InGaAs2 (Pmm2), neutral In-on-As antisite defect (InAs) (next to 4 Ga), supercell of 24 atoms by r2SCAN+D3(BJ)-ATM -> computed gap between filled and empty levels 0.000 eV
Si8CGe7 (Cm), B-for-Si substitution (BSi) (site 6 of 6), sublattice concentration 1/24 by GFN1-xTB (tight binding) -> computed gap between filled and empty levels 0.000 eV